DFT results

crystal & system & functional & remark & core-level C 1s binding energy (from the vacuum level of the adsorbate-free surface, calibrated to one measured line) [eV] \\
\hline
β-Si3N4(0001) termination carrying 6.0 NH2 + 6.0 NH per nm² & C atom (in C9H24N3Zr; bonded to 3 H and N; one of 3 alike) of the adsorbed product of the step N-H* + Zr(NEtMe)4 → N-Zr(NEtMe)3* + HNEtMe, surface coverage 0.67 nm⁻² & PBEsol ΔSCF on r2SCAN+rVV10 geometries & its lab check passed, but had no case like this; the product may have lower forms & 289.16 \\